DFT results

Task: estimate the LAK on r2SCAN geometries result for a Zn atom (bonded to 4 O; 3.08 Å from the defect) at interstitial H (charge +1; as a hydroxyl; nearest metals Ga at 2.3 Å, In at 2.6 Å, Ga at 2.6 Å, Zn at 2.7 Å and Ga at 2.9 Å) in amorphous InGaZnO$_{4}$ (remark: such values missed their lab check; a learned potential made the glass).
Answer: C_Q(⁶⁷Zn) 20.5 MHz

Q: What does LAK on r2SCAN geometries give for an O atom (bonded to 2 Ga and 1 Zn; 3.20 Å from the defect) at interstitial H (charge -1; as H on metal; nearest metals Zn at 1.6 Å, Ga at 1.8 Å, Zn at 2.8 Å, Zn at 2.9 Å and Ga at 2.9 Å) in amorphous oxide with a metal composition of In:Ga:Zn = 1:3:2 (remark: such values missed their lab check; a learned potential made the glass; usually not the lowest form at this charge)?
A: The ¹⁷O QCC (C_Q) is 4.99 MHz.

Q: What does scalar-relativistic MP2 give for the B + Lu system (two neutral atoms in free space) (lowest-energy state found, classical scattering from the repulsive branch, as a function of c.m. collision energy) (remark: not checked against measurements)?
A: The diffusion cross-section Q⁽¹⁾ at E = 100 eV is 2.46 Å², the diffusion cross-section Q⁽¹⁾ at E = 300 eV is 1.44 Å², the diffusion cross-section Q⁽¹⁾ at E = 1000 eV is 0.690 Å² and the diffusion cross-section Q⁽¹⁾ at E = 3000 eV is 0.315 Å².

Task: estimate the r2SCAN with HSE06 band edges result for interstitial Na (Na$_{i}$) in tetragonal perovskite PbTiO$_{3}$ (at the chemical-potential limit giving the lowest formation energy, Δμ(Na) = -1.66 eV (elemental reference)) (remark: a lower state may be missing; not checked against measurements).
Answer: ΔE$_{f}$(q = +1) with the Fermi energy at the VBM 0.57 eV and formation energy for E$_{F}$ in the middle of the band gap 2.10 eV

Task: estimate the DFT (r2SCAN) result for polar o-Hf$_{0.5}$Zr$_{0.5}$O$_{2}$ with 6.25% of the cations replaced by Y and 1.56% of the O sites left vacant as compensation ((111)-oriented film at +1% epitaxial strain, biaxial, one Hf$_{15}$Zr$_{15}$Y$_{2}$O$_{63}$ special quasirandom structure, uniform switching through the Pbcm phase, oxygen ions passing through the cation planes) (remark: the same calculation in r2SCAN+rVV10 missed its lab check; real films switch at far lower fields).
Answer: intrinsic coercive field from the maximum slope of the switching path, forward 18.6 MV/cm and homogeneous-switching coercive field from the path's steepest slope, backward 17.6 MV/cm

Q: What does DFT (r2SCAN) give for Hf substituting for Si (Hf$_{Si}$) in zinc-blende GeSi (ordered structure, neutral charge state)?
A: The separation between the hafnium atom and each of its 4 nearest germanium atoms is 2.59 Å and the radial force constant k$_{r}$ between Hf and each of its 4 nearest Ge neighbours is 9.1 eV/Å².

Task: estimate the r2SCAN on r2SCAN+rVV10 geometries result for a surface Mo atom (bonded to 10 Mo, and to B and Cl of the adsorbate; level with the adsorbate-free surface's top heavy atom; one of 2 alike) beside the adsorbed product of the step BCl3 → BCl2* + Cl* on bare Mo(110) (coverage 0.89 per nm²) (remark: the product may have lower forms).
Answer: Bader effective charge of molybdenum in the ground state 0.19 e, atoms-in-molecules (AIM) charge on Mo with the core vacancy present and its charge counted -0.25 e and range of initial-state Mo 3d5/2 core-level shifts among like atoms (max − min) 0.06 eV

Task: estimate the DFT (r2SCAN) result for polar Pca2₁ orthorhombic HfO$_{2}$ (biaxially strained (-3%) (101) film, monodomain state, direction 1 the long axis and direction 3 the polar axis, with P measured from fluorite) (remark: not checked against measurements).
Answer: C11 443 GPa, C22 408 GPa, C33 417 GPa, C23 145 GPa, C13 134 GPa and C12 193 GPa

Q: What does r2SCAN+rVV10 give for N$_{2}$ on (1×1)-H/Ru(0001), H at fcc sites (not dissociated, surface concentration 0.99E14 cm-2) (remark: not checked against measurements)?
A: The adsorption energy E$_{ads}$ (negative = exothermic) is -0.11 eV.

Q: What does scalar-relativistic r2SCAN give for the Zn + Hf system (two neutral atoms in free space) (lowest state found, impact parameter b = 0, vs. E$_{cm}$) (remark: not checked against measurements)?
A: The distance of closest approach at 300 eV is 0.865 Å, the distance of closest approach at 1000 eV is 0.651 Å and the distance of closest approach at 3000 eV is 0.4763 Å.

Q: What does DFT-PBEsol give for tetragonal (P42/nmc) ZrO2 with Zn on 3.12% of the cation sites and compensating vacancies on 1.56% of the O sites (clamped to the polar phase's (001) plane at -2% biaxial strain, in its own lowest orientation, one quasi-random Zr31ZnO63 cell) (remark: not checked against measurements)?
A: The one third of the trace of the optical dielectric tensor is 5.53.

Q: What does DD-PBE0 on HSE06 geometries give for interstitial C (C$_{i}$) in baddeleyite (ZrO$_{2}$) (charge +1, spin 1/2, about C1 symmetry, nucleus: O with 4 Zr at 2.10 to 2.26 Å, 2.57 Å from the atom with the most spin) (remark: this charge is never the stable one)?
A: The a$_{iso}$(¹⁷O) is -15.6 MHz, the anisotropic ¹⁷O hyperfine coupling constant b (A∥ = a + 2b) is -2.76 MHz, the ¹⁷O C$_{Q}$ is -0.95 MHz and the spin density integrated over the atom's Voronoi cell is 0.019 electrons.

Task: estimate the r2SCAN+rVV10 result for the reaction butanal → C4H8O(CH3)* (in which the surface's Si-C bond parts, with what it took from the surface in brackets) on amorphous SiO$_{2}$ with a methylated surface, used as a model of SiOCH, having 2.8 Si-CH$_{3}$ and 1.4 OH per square nanometer (1.45 nm² supercell) (remark: one patch of a glass that a learned potential made; the slab may have a lower form).
Answer: d(O–Si) of the new bond in the product 1.59 Å and length of the new C-C bond in the product 1.51 Å

Task: estimate the r2SCAN with semicore states result for an O atom (bonded to 3 In and 1 Ga at 1.87 to 2.24 Å) in amorphous In-Ga oxide (In:Ga = 3:1) (defect-free, quenched sample 2) (remark: such values missed their lab check; a learned potential made the glass).
Answer: ¹⁷O QCC (C_Q) -2.54 MHz

Q: What does r2SCAN+rVV10 give for GeCl4 adsorbed on bare α-Al2O3(0001) (coverage 0.73 per nm², intact) (remark: at best metastable, as a reacted form is lower in r2SCAN+rVV10)?
A: The shortest adsorbate–surface Cl–Al distance is 2.74 Å and the largest adsorption-induced change in Ge-Cl bond length is 0.019 Å.

Q: What does CCSD(T) with measured sublimation enthalpies give for the reaction Rh(acac)(cod)(g) + 11 NH3(g) → Rh(s) + 11 HCN(g) + 2 CO(g) + 41/2 H2(g) (acac: acetylacetonate, cod: 1,5-cyclooctadiene)?
A: The ΔH(298 K) of reaction is 20.74 eV.

Task: estimate the TASK on r2SCAN geometries result for Si3Ge (P-4m2) with P on 2.08% of the Ge sites (2.5×10²⁰ cm⁻³) (ordered alloy, periodic array of neutral dopants, at the undoped r2SCAN lattice, no spin-orbit coupling) (remark: the same calculation in HSE06 missed its lab check; the sampled k-points may miss some valleys).
Answer: optical effective mass of the undoped host with the same number of electrons added in a jellium background 0.446 m0 and unscreened Drude plasma energy with the dopants replaced by jellium at the same free-electron density 0.881 eV

Task: estimate the r2SCAN+rVV10 with PBEsol's Born charges and ε∞ result for Ba-substituted perovskite SrTiO$_{3}$ (1 Ba on Sr sites per 4 formula units) (stress-free, space group Pm, pseudocubic axes a ≤ b ≤ c, single domain at 0 K and fixed strain) (remark: this method missed its lab check; a lower form of the perovskite cell exists; seems to include a switch that may be irreversible; the cell is polar, so this may be a frozen ferroelectric's response; omits the quantum motion that keeps real SrTiO3 non-polar).
Answer: secant permittivity along a between ±1 MV/cm 241, ΔP$_{a}$ at E = 1 MV/cm (stiffer polarity) 12.22 μC/cm2, energy stored per unit volume at 1 MV/cm along a, in the less easily polarised sense 4.57 J/cm³, induced polarization P$_{ind}$ (1 MV/cm, E ∥ a, softer sense) 30.30 μC/cm2 and ESD at 1 MV/cm along a (softer bias polarity) 4.40 J/cm³

Task: estimate the transition-state theory on optB88-vdW//r2SCAN+rVV10 result for the reaction [C5H4N]* + Hf(MeCp)2Me(OMe) → Me* + [C5H4N]Hf(MeCp)2(OMe)* (Hf(MeCp)2Me(OMe) = methoxo(methyl)bis(methylcyclopentadienyl)hafnium) at a full inhibitor layer of pyridine (bound by pyridine → C5H4N* + ½ H2; 4.7 per nm²) on bare Cu(111) (1.48 nm² cell, gas at 10 Pa) (remark: not checked against measurements; from a constrained structure, not a true saddle; the final products' energy is unknown; with estimated vibrations).
Answer: log10 of the net rate per site in s⁻¹ at 150 °C, ignoring competing reactions -60.4, log10 of the net rate per site in s⁻¹ at 250 °C, ignoring competing reactions -49.5 and log10 of the net rate per site in s⁻¹ at 350 °C, ignoring competing reactions -42.1

Task: estimate the r2SCAN+rVV10 result for wurtzite GaN with Sc on 25% of the cation sites ((0001) film at +2% biaxial strain, one quasi-random Ga36Sc12N48 cell) (remark: the same calculation in HSE06 missed its lab check).
Answer: calculated band gap (counting any defect levels) 2.51 eV

Task: estimate the TASK on r2SCAN geometries result for rhombohedral (R3m) InGaZnO$_{4}$ in which 4% of the Ga is replaced by Hf ([Hf] = 4.9×10²⁰ cm⁻³) (periodically doped crystal, Ga and Zn segregated by layer, neutral dopants, cell held at the pristine r2SCAN size and shape, no spin-orbit interaction) (remark: not checked against measurements).
Answer: zone-folding-corrected Fermi velocity ratio v$_{F}$(doped)/v$_{F}$(undoped band) 0.99, spectral weight of the band crossing E$_{F}$ after unfolding 99 %, Hf-projected weight of the band at E$_{F}$ 0.4 % and wavefunction weight of the undoped band on the replaced atom at k$_{F}$ 0.8 %

Q: What does r2SCAN+rVV10//rev-vdW-DF2 give for the bond-breaking step that turns adsorbed CH$_{3}$C(N)NH into adsorbed CH$_{3}$C(N)N plus hydrogen adatom on Al/Co-terminated CoAl(110) (remark: not checked against measurements; the slab's lower magnetic state isn't used)?
A: The Δ$_{r}$E for separately adsorbed species is -0.29 eV.

Q: What does a collision-limit estimate on r2SCAN-D4//PBE0-D3(BJ) give for the gas-phase reaction Zn(iPrCp)2 → Zn(iPrCp) + iPrCp (remark: not checked against measurements)?
A: The log₁₀ of the upper-bound high-pressure-limit rate coefficient in s⁻¹ at 200 °C is -4.3, the log₁₀ of the upper-bound high-pressure-limit rate coefficient in s⁻¹ at 300 °C is 0.2 and the log₁₀ of the upper-bound high-pressure-limit rate coefficient in s⁻¹ at 400 °C is 3.5.

Q: What does PBEsol ΔSCF on r2SCAN geometries give for C on O's site in HfZrO4 (Pc) (polar orthorhombic phase, Hf and Zr in alternate (001) planes, charge -2, on the O site with 2 Hf at 2.12 to 2.24 Å and 2 Zr at 2.15 to 2.26 Å, atom: Hf with 6 O at 2.07 to 2.27 Å and 1 C at 2.09 Å, 2.1 Å from the defect) (remark: such values missed their lab check, which had only other elements; the frozen core may make Hf's shifts 10 to 20% too large)?
A: The Hf 4f binding energy shift with respect to the pristine bulk is -1.15 eV.

Q: What does transition-state theory with Eckart tunneling on r2SCAN-D4//ωB97X-D3(BJ) give for the protolysis reaction WCl$_{6}$(g) + HN(CH$_{3}$)$_{2}$(g) → W(N(CH$_{3}$)$_{2}$)Cl$_{5}$(g) + HCl(g) (remark: the same calculation in ωB97M-V missed its lab check on rates)?
A: The log10(k$_{∞}$/cm³ molecule⁻¹ s⁻¹) at 100 °C is -24.6, the log10(k$_{∞}$/cm³ molecule⁻¹ s⁻¹) at 200 °C is -22.5, the log10(k$_{∞}$/cm³ molecule⁻¹ s⁻¹) at 300 °C is -21.1 and the log10(k$_{∞}$/cm³ molecule⁻¹ s⁻¹) at 400 °C is -20.1.

Q: What does LAK ΔSCF on r2SCAN geometries give for an O atom (neighbours Ga at 1.96 Å (which has 5 O), In at 2.07 Å (5 O), In at 2.12 Å (6 O); 3.97 Å from the defect) at an O vacancy (charge 0; the missing O was bonded to 2 Ga and 1 Zn; nearest metals Zn at 1.6 Å, Ga at 1.6 Å, Ga at 1.6 Å, Ga at 3.1 Å and Ga at 3.3 Å) in amorphous oxide with a metal composition of In:Ga:Zn = 1:2:1 (remark: not checked against measurements; a learned potential made the glass)?
A: The O 1s core-level shift (CLS) from the mean O binding energy in the pristine film is -0.84 eV.

Task: estimate the ωB97M-V//ωB97X-D3(BJ) result for the dissociation of gaseous C$_{2}$F$_{5}$Br⁺ into C$_{2}$F$_{5}$ and Br⁺ (parent molecule: bromopentafluoroethane) (remark: not checked against measurements).
Answer: dissociation energy at 0 K 3.36 eV

Q: What does DLPNO-CCSD(T)/CBS//B3LYP-D4 plus ωB97M-V/SMD solvation give for the cleavage of the Si–O bond by aqueous F⁻ in the Si(OSiH$_{3}$)F$_{2}$-OSiH$_{3}$ cluster model of SiO$_{2}$ (plus 3 explicit H2O, etchant conc. 1 M, proceeding associatively) (remark: this method missed its lab check)?
A: The activation free energy at 25 °C (largest rise from the reactants or any earlier minimum) is 74.4 kJ mol⁻¹ and the log10 of the reaction rate per bond in 1/s from the Eyring equation at 25 °C with 1 M etchant is -0.2.

Task: estimate the RPBE result for Si$_{3}$N$_{4}$ (P6$_{3}$/m, no. 176) (β-Si$_{3}$N$_{4}$ prototype, sheared along [$\bar{1}$2$\bar{1}$0] on (10$\bar{1}$0), all other stresses zero).
Answer: τ$_{true}$(γ = 21%) 21.4 GPa, τ$_{true}$(γ = 24.5%) 24.5 GPa, τ$_{true}$(γ = 25.4%) 25.3 GPa and τ$_{true}$(γ = 25.8%) 25.4 GPa

Q: What does r2SCAN on r2SCAN+rVV10 geometries give for an O atom (bonded to C) of intact adsorbed COS on bare Si(100), with buckled dimers (p(2×2)) (coverage 0.85 per nm²) (remark: partly dissociated, with a bond stretched by over 18%)?
A: The Bader effective charge of oxygen in the ground state is -1.12 e.

Task: estimate the r2SCAN ΔSCF on r2SCAN+rVV10 geometries result for a surface Co atom (bonded to 9 Co, and to I of the adsorbate; 0.1 Å above the adsorbate-free surface's top heavy atom; one of 3 alike) beside reacted EtI (split into C2H5 (on Co) and I (on Co)) on bare Co(0001) slab (at a coverage of 1.19/nm²) (remark: its lab check passed, but had no case like this; its calibration, in a metal, may not carry over; other products may be lower; about the mean of a spin-split line).
Answer: E$_{B}$(Co 2p3/2) (E$_{F}$ = 0, calibrated to one experimental line) 778.27 eV

Q: What does HSE06+rVV10 on r2SCAN+rVV10 geometries give for one Sb atom on free-standing monolayer 1T-SnS2 with one S vacancy in the upper face (remark: the same calculation in r2SCAN+rVV10 missed its lab check)?
A: The depth of the deepest binding site below the free-atom energy (positive if bound) is 2.57 eV, the E$_{TS}$ − E$_{free}$ atom for penetration through the sheet is -0.29 eV, the most favorable site energy, adatom on the perfect sheet as reference is -1.88 eV and the transition-state energy for passing through the sheet, relative to an adatom on the pristine sheet is 0.40 eV.